First-principles data

[PBEsol ΔSCF on r2SCAN+rVV10 geometries] bare m-HfO₂(1̄11) surface, C atom (in C6H18HfN3; bonded to 3 H and N; one of 6 alike) of the adsorbed product of the step Hf(NMe2)4 → Hf(NMe2)3* + NMe2*, adsorbate coverage of 0.76 per nm² (remark: not checked against measurements; the product may have lower forms): core-level C 1s binding-energy shift relative to C bonded to 3 H and N in gaseous Hf(NMe2)4, a mean over 8 such atoms = 0.08 eV
[DD-r2SCAN] m-zirconium(IV) oxide, Ni_Zr, spin magnetic moments of 2 and 1 μB in charge states 0 and -1, respectively (remark: the same atoms are lower as another defect; such values missed their lab check): vertical emission energy for radiative capture of an electron by the defect in charge state 0 = 3.12 eV
[LAK on r2SCAN geometries] amorphous gallium zinc oxide with an atomic Ga:Zn ratio of 2:1, Ga atom (bonded to 5 O; 3.95 Å from the defect) at an O vacancy (charge 0; the missing O was bonded to 2 Ga and 1 Zn; nearest metals Ga at 1.5 Å, Ga at 1.6 Å, Zn at 1.6 Å, Zn at 3.7 Å and Ga at 3.8 Å) (remark: such values missed their lab check; a learned potential made the glass): nuclear quadrupole coupling constant C_Q of ⁷¹Ga = -20.0 MHz
[harmonic transition-state theory on RPBE//rev-vdW-DF2] reaction TaHCp2(NH)* + H* → TaCp2(NH)* + H2* on N-terminated ε-TaN(10-11) (remark: the barrier may be far too high, as the path may not begin at the reactant's lowest pose; the path's real top is probably higher; probably too high; only an estimate, as no saddle converged; a reactant or product has no intact minimum): log10 of the forward rate coefficient in s⁻¹ per surface site at 200 °C, for unit coverages of the reactants = 1.2, log10 of the forward rate coefficient in s⁻¹ per surface site at 300 °C, for unit coverages of the reactants = 3.9, log10 of the forward rate coefficient in s⁻¹ per surface site at 400 °C, for unit coverages of the reactants = 5.8
[ωB97M-V//ωB97X-D3(BJ)] the reactant complex of the gas-phase protolysis Pt(acac)2 + (CH3)2NNH2 → Pt(CH3N(CH3)NH)(acac) + Hacac, singlet; Hacac: acetylacetone (enol), acac: acetylacetonate (remark: not checked against measurements): enthalpy relative to the separated reactants at 298 K = -29.1 kJ mol⁻¹
[RPBE//rev-vdW-DF2] SiH₄* → SiH₃* + H* on Rh(111) precovered with 1.3 hfac nm⁻², 1.57 nm² cell, hfac: hexafluoroacetylacetonate (remark: not checked against measurements; an adsorbed state may be short-lived; only a state on top of the layer, and a chemisorbed one may have been missed; it may split as it lands): reaction energy for separately adsorbed reactants and products = -2.05 eV
[PBEsol on HSE06 geometries] amorphous InGaZnO₄ capped with amorphous SiO₂ (model no. 2), O vacancy with added H (charge +3; 2.4 Å into the amorphous InGaZnO4 from the interface; nearest its centre are H at 0.0 Å, O at 1.0 Å and O at 1.9 Å) in a stack (remark: atoms' shifts narrowly missed their lab check; one small model of the interface; includes a wider rearrangement of the stack; an unsure alignment; atoms move off their sites; the passivant doesn't stay bonded at the defect): initial-state In 3d XPS shift produced by the defect at a single atomic site 3.2 Å from its center = 0.00 eV, initial-state O 1s XPS shift produced by the defect at a single atomic site 3.2 Å from its center = 0.54 eV, defect-induced initial-state O 1s binding-energy shift for one atom 3.3 Å from the defect center (lower-valued of 2 site types at that distance) = 0.03 eV, initial-state O 1s BE shift due to the defect for the atom with the higher of 2 distinct values 3.3 Å from its center = 0.35 eV, defect-induced initial-state Ga 2p binding-energy shift for one atom 3.3 Å from the defect center (lower-valued of 2 site types at that distance) = 0.17 eV, initial-state Ga 2p BE shift due to the defect for the atom with the higher of 2 distinct values 3.3 Å from its center = 0.69 eV
[LAK on r2SCAN geometries] amorphous gallium zinc oxide with an atomic Ga:Zn ratio of 5:1, O atom (bonded to 3 Ga; 3.82 Å from the defect) at interstitial H (charge -1; as H on metal; nearest metals Ga at 1.7 Å, Ga at 1.8 Å, Ga at 2.8 Å, Ga at 3.0 Å and Ga at 3.6 Å) (remark: such values missed their lab check; a learned potential made the glass; usually not the lowest form at this charge; includes a lasting rearrangement of the glass): ¹⁷O quadrupolar coupling constant C_Q = 4.63 MHz